Calculated properties

amorphous InGaZnO4 with a low mass density of 5.53 g cm⁻³, Ga atom (neighbours O at 1.84, 1.84 and 1.86 Å; H at 1.63 Å; nearest metal In at 3.04 Å; 1.63 Å from the defect) at an O vacancy holding two H (charge 0; as two H on metals; the missing O was bonded to 2 In, 1 Ga and 1 Zn; nearest metals Ga at 1.7 Å, Zn at 2.1 Å, In at 2.5 Å, In at 2.8 Å and Ga at 2.9 Å) | r2SCAN (remark: not checked against measurements; a learned potential made the glass; with the core hole its sign may differ) | initial-state Ga 1s binding-energy shift (relative to its element's mean in the defect-free film) 0.62 eV | initial-state Ga 1s binding-energy shift (relative to the same atom without the defect) 0.35 eV
amorphous Ga2O3 (a-Ga2O3), Ga atom (bonded to 5 O; 2.64 Å from the defect) at an O vacancy holding two H (charge +2; as one H on metal and a hydroxyl; the missing O was bonded to 4 Ga; nearest metals Ga at 1.8 Å, Ga at 2.1 Å, Ga at 2.2 Å, Ga at 2.4 Å and Ga at 3.3 Å) | r2SCAN (remark: not checked against measurements; a learned potential made the glass; without the cell's charged background, about 0.2 eV higher per unit of positive charge; with the core hole its sign may differ) | initial-state Ga 1s binding-energy shift (relative to its element's mean in the defect-free film) 0.14 eV | initial-state Ga 1s binding-energy shift (relative to the same atom without the defect) 0.13 eV
a-GaZnO (Ga:Zn = 5:1), Ga atom (bonded to 4 O; 3.56 Å from the defect) at interstitial H (charge -1; as H on metal; nearest metals Zn at 1.7 Å, Ga at 1.7 Å, Zn at 3.1 Å, Ga at 3.2 Å and Zn at 3.2 Å) | r2SCAN (remark: not checked against measurements; a learned potential made the glass; usually not the lowest form at this charge; includes a lasting rearrangement of the glass; without the cell's charged background, about 0.2 eV higher per unit of positive charge; with the core hole its sign may differ) | initial-state Ga 1s binding-energy shift (relative to its element's mean in the defect-free film) -0.10 eV | initial-state Ga 1s binding-energy shift (relative to the same atom without the defect) -0.07 eV
a-InGaO (In:Ga = 1:5), Ga atom (bonded to 5 O; 3.91 Å from the defect) at interstitial H (charge +1; as a hydroxyl; nearest metals Ga at 2.3 Å, Ga at 2.4 Å, Ga at 2.5 Å, In at 3.1 Å and In at 3.2 Å) | r2SCAN (remark: not checked against measurements; a learned potential made the glass; without the cell's charged background, about 0.2 eV higher per unit of positive charge; with the core hole its sign may differ) | initial-state Ga 1s binding-energy shift (relative to its element's mean in the defect-free film) 0.05 eV | initial-state Ga 1s binding-energy shift (relative to the same atom without the defect) 0.09 eV
amorphous oxide with a metal composition of In:Ga:Zn = 1:3:2, Ga atom (bonded to 5 O; 3.69 Å from the defect) at an O vacancy holding one H (charge +1; as H on metal; the missing O was bonded to 1 In, 1 Ga and 1 Zn; nearest metals Zn at 1.7 Å, Ga at 2.0 Å, In at 2.6 Å, Ga at 3.1 Å and Ga at 3.2 Å) | r2SCAN (remark: not checked against measurements; a learned potential made the glass; without the cell's charged background, about 0.2 eV higher per unit of positive charge; with the core hole its sign may differ) | initial-state Ga 1s binding-energy shift (relative to its element's mean in the defect-free film) 0.25 eV | initial-state Ga 1s binding-energy shift (relative to the same atom without the defect) 0.29 eV
amorphous In-Ga oxide (In:Ga = 1:2), Ga atom (neighbours O at 1.87, 1.97, 2.03 and 2.10 Å; H at 1.55 Å; nearest metal Ga at 2.78 Å; 1.55 Å from the defect) at interstitial H (charge -1; as H on metal; nearest metals Ga at 1.5 Å, Ga at 2.2 Å, Ga at 2.8 Å, Ga at 3.1 Å and Ga at 3.7 Å) | r2SCAN (remark: not checked against measurements; a learned potential made the glass; usually not the lowest form at this charge; includes a lasting rearrangement of the glass; without the cell's charged background, about 0.2 eV higher per unit of positive charge; with the core hole its sign may differ) | initial-state Ga 1s binding-energy shift (relative to its element's mean in the defect-free film) -0.35 eV | initial-state Ga 1s binding-energy shift (relative to the same atom without the defect) -0.35 eV
amorphous oxide with a metal composition of In:Ga:Zn = 2:1:1, Ga atom (neighbours O at 1.83, 1.84 and 1.90 Å; H at 1.64 Å; nearest metal Zn at 2.84 Å; 1.64 Å from the defect) at an O vacancy holding two H (charge +2; as one H on metal and a hydroxyl; the missing O was bonded to 2 Ga and 1 Zn; nearest metals Ga at 1.8 Å, Ga at 1.9 Å, Zn at 2.1 Å, Ga at 2.5 Å and Ga at 3.7 Å) | r2SCAN (remark: not checked against measurements; a learned potential made the glass; without the cell's charged background, about 0.2 eV higher per unit of positive charge; with the core hole its sign may differ) | initial-state Ga 1s binding-energy shift (relative to its element's mean in the defect-free film) 0.58 eV | initial-state Ga 1s binding-energy shift (relative to the same atom without the defect) 0.47 eV
a-InGaO (In:Ga = 1:1), Ga atom (bonded to 4 O; 3.29 Å from the defect) at interstitial H (charge +1; as a hydroxyl; nearest metals In at 2.7 Å, In at 2.7 Å, In at 2.9 Å, Ga at 2.9 Å and In at 3.0 Å) | r2SCAN (remark: not checked against measurements; a learned potential made the glass; without the cell's charged background, about 0.2 eV higher per unit of positive charge; with the core hole its sign may differ) | initial-state Ga 1s binding-energy shift (relative to its element's mean in the defect-free film) -0.06 eV | initial-state Ga 1s binding-energy shift (relative to the same atom without the defect) 0.00 eV
a-GaZnO (Ga:Zn = 1:1), Ga atom (bonded to 5 O; 3.44 Å from the defect) at an O vacancy holding one H (charge -1; as H on metal; the missing O was bonded to 3 Ga; nearest metals Ga at 1.8 Å, Ga at 1.9 Å, Ga at 2.3 Å, Zn at 3.1 Å and Zn at 3.2 Å) | r2SCAN (remark: not checked against measurements; a learned potential made the glass; metals trap two of the electrons, and in HSE06 such forms are almost never as stable as charge +1; without the cell's charged background, about 0.2 eV higher per unit of positive charge; with the core hole its sign may differ) | initial-state Ga 1s binding-energy shift (relative to its element's mean in the defect-free film) 0.03 eV | initial-state Ga 1s binding-energy shift (relative to the same atom without the defect) -0.24 eV
amorphous oxide with a metal composition of In:Ga:Zn = 3:1:2, Ga atom (bonded to 4 O; 3.51 Å from the defect) at an O vacancy holding one H (charge +1; as H on metal; the missing O was bonded to 1 In and 3 Zn; nearest metals Zn at 2.0 Å, In at 2.1 Å, Zn at 2.4 Å, Zn at 2.5 Å and Zn at 3.4 Å) | r2SCAN (remark: not checked against measurements; a learned potential made the glass; without the cell's charged background, about 0.2 eV higher per unit of positive charge; with the core hole its sign may differ) | initial-state Ga 1s binding-energy shift (relative to its element's mean in the defect-free film) -0.25 eV | initial-state Ga 1s binding-energy shift (relative to the same atom without the defect) 0.06 eV
amorphous In-Ga-Zn oxide (In:Ga:Zn = 2:2:1), Ga atom (neighbours O at 1.82, 1.82 and 1.91 Å; H at 1.54 Å; nearest metal In at 3.01 Å; 1.54 Å from the defect) at interstitial H (charge -1; as H on metal; nearest metals Ga at 1.5 Å, Ga at 2.5 Å, In at 2.6 Å, In at 3.0 Å and In at 3.1 Å) | r2SCAN (remark: not checked against measurements; a learned potential made the glass; usually not the lowest form at this charge; includes a lasting rearrangement of the glass; without the cell's charged background, about 0.2 eV higher per unit of positive charge; with the core hole its sign may differ) | initial-state Ga 1s binding-energy shift (relative to its element's mean in the defect-free film) 0.01 eV | initial-state Ga 1s binding-energy shift (relative to the same atom without the defect) -0.28 eV
amorphous oxide with a metal composition of In:Ga:Zn = 1:2:1, Ga atom (with a share of the trapped electrons; neighbours O at 1.89, 1.94, 1.95 and 2.07 Å; nearest metal In at 2.75 Å; 1.75 Å from the defect) at an O vacancy (charge 0; the missing O was bonded to 1 In and 2 Ga; nearest metals In at 1.6 Å, Ga at 1.7 Å, Ga at 2.1 Å, Ga at 3.5 Å and Ga at 3.7 Å) | r2SCAN (remark: not checked against measurements; a learned potential made the glass; with the core hole its sign may differ) | initial-state Ga 1s binding-energy shift (relative to its element's mean in the defect-free film) 0.14 eV | initial-state Ga 1s binding-energy shift (relative to the same atom without the defect) 0.20 eV
amorphous oxide with a metal composition of In:Ga:Zn = 1:4:1, Ga atom (bonded to 5 O; 2.38 Å from the defect) at interstitial H (charge -1; as a hydroxyl; nearest metals Ga at 2.4 Å, Ga at 2.4 Å, Ga at 2.4 Å, Ga at 2.5 Å and Ga at 2.8 Å) | r2SCAN (remark: not checked against measurements; a learned potential made the glass; it may ionize in a larger cell; metals trap two of the electrons, and in HSE06 such forms are almost never as stable as charge +1; without the cell's charged background, about 0.2 eV higher per unit of positive charge; with the core hole its sign may differ) | initial-state Ga 1s binding-energy shift (relative to its element's mean in the defect-free film) 0.00 eV | initial-state Ga 1s binding-energy shift (relative to the same atom without the defect) -0.08 eV
amorphous oxide with a metal composition of In:Ga:Zn = 1:1:2, Ga atom (bonded to 4 O; 3.59 Å from the defect) at an O vacancy holding one H (charge +1; as H on metal; the missing O was bonded to 2 In and 2 Zn; nearest metals Zn at 1.9 Å, In at 2.1 Å, In at 2.5 Å, Zn at 3.0 Å and Ga at 3.4 Å) | r2SCAN (remark: not checked against measurements; a learned potential made the glass; without the cell's charged background, about 0.2 eV higher per unit of positive charge; with the core hole its sign may differ) | initial-state Ga 1s binding-energy shift (relative to its element's mean in the defect-free film) -0.43 eV | initial-state Ga 1s binding-energy shift (relative to the same atom without the defect) 0.03 eV
amorphous In-Ga-Zn oxide (In:Ga:Zn = 2:1:3), Ga atom (bonded to 5 O; 2.79 Å from the defect) at an O vacancy (charge 0; the missing O was bonded to 1 In, 1 Ga and 2 Zn; nearest metals Ga at 1.7 Å, In at 1.9 Å, Zn at 2.0 Å, Zn at 2.6 Å and Ga at 2.8 Å) | r2SCAN (remark: not checked against measurements; a learned potential made the glass; it may ionize in a larger cell; with the core hole its sign may differ) | initial-state Ga 1s binding-energy shift (relative to its element's mean in the defect-free film) -0.16 eV | initial-state Ga 1s binding-energy shift (relative to the same atom without the defect) -0.21 eV